Computed values

WC predicts that a mercury atom occupying an aluminum lattice site (Hg_Al) (next to 6 Ni) in Al1 Cu1 Ni1 Zr1 (P-3m1, trigonal) (1 in every 8 substituted) has a density of states within about 0.4 eV of the Fermi level of 0.582 states/eV per atom. HSE06 predicts that a zinc atom occupying a copper lattice site (Zn_Cu) in Al4 Cu4 La3 (I-42m, tetragonal) (1 in every 12 substituted) has a density of states within about 0.4 eV of the Fermi level of 0.396 states/eV per atom. HSE06 predicts that In12 S1 Se3 (R-3m, rhombohedral) has a density of states within about 0.4 eV of the Fermi level of 0.327 states/eV per atom and an energy of mixing from In3Se and In3S in the R-3m structure of 2.344 meV/atom. HSE06 predicts that a neutral calcium-on-antimony antisite (Ca_Sb) (3-fold site) in Ca1 Sb3 (C2/m, monoclinic) (periodic cell with 32 atoms) has a density of states within about 0.4 eV of the Fermi level of 0.173 states/eV per atom. r²SCAN gives a zinc atom occupying a silicon lattice site (Zn_Si) (site 1 of 2) in Ir1 Nb2 Pd1 Si2 (Pmc21, orthorhombic) (1 in every 8 substituted) a density of states within about 0.4 eV of the Fermi level of 0.427 states/eV per atom. LDA predicts that Cu7Zn (Fm-3m) has a density of states within about 0.4 eV of the Fermi level of 0.284 states/eV per atom. optPBE-vdW predicts that a neutral vacant hafnium site (Va_Hf) (site 2 of 2) in Hf2 Mo3 N6 Ti1 (P1, triclinic) (periodic cell with 36 atoms) has a density of states within about 0.4 eV of the Fermi level of 0.381 states/eV per atom. HSE06 predicts that a neutral vacant tungsten site (Va_W) (site 1 of 2) in Cr1 N4 Ta1 W2 (P1, triclinic) (periodic cell with 32 atoms) has a density of states within about 0.4 eV of the Fermi level of 0.173 states/eV per atom, a spin polarisation near the Fermi level of -12.66 %, a net spin moment of the cell of 0.303 μB and a largest spin moment on one atom of 2.554 μB. HSE06 predicts that Sn substituting for Sb in Y6FeSb2 (P-62m) (25% Sn) has a density of states within about 0.4 eV of the Fermi level of 0.546 states/eV per atom, a spin polarisation near the Fermi level of 18.87 %, a net spin moment of the cell of 0.496 μB and a largest spin moment on one atom of 2.889 μB. HSE06 predicts that an iron atom occupying a palladium lattice site (Fe_Pd) in A15 V3Pd (x_Fe = 25%) has a density of states within about 0.4 eV of the Fermi level of 0.675 states/eV per atom. vdW-DF3-opt2 gives Pb substituting for Al in Al2C (P63/mmc) (1 in 36) a density of states within about 0.4 eV of the Fermi level of 0.121 states/eV per atom. vdW-DF3-opt1 gives C1 P3 S4 Y8 (R-3m, rhombohedral) a density of states within about 0.4 eV of the Fermi level of 0.278 states/eV per atom.